Calculated properties

We ran harmonic phonons (r2SCAN+U, with PBEsol+U's Born charges) on Fe2O3 (I41/amd) (element: Fe) and found that its one-dimensional root-mean-square displacement of iron at 0 K from r2SCAN+U is 0.0394 Å and its one-dimensional root-mean-square displacement of iron at 298 K from r2SCAN+U is 0.07 Å.